Q: What does DD-RSH-CAM give for an Ag dopant on an In site in c-In₂O₃ (at the 24d position, 6 × O at ⟨d⟩ = 2.19 Å)?
A: The nearest-neighbour distance d_NN of Ag (neighbour: O), charge -1 is 2.12 Å and the off-centre displacement of the Ag atom at charge -1 is 0.13 Å.

Task: estimate the DD-RSH-CAM result for Ag on Zr's site in ZrO2 in P42/nmc.
Answer: nearest-neighbour distance d_NN of Ag (neighbour: O), charge -2 2.13 Å, off-centre displacement of the Ag atom at charge -2 0.17 Å, nearest-neighbour distance d_NN of Ag (neighbour: O), charge -3 2.37 Å and off-centre displacement of the Ag atom at charge -3 0.00 Å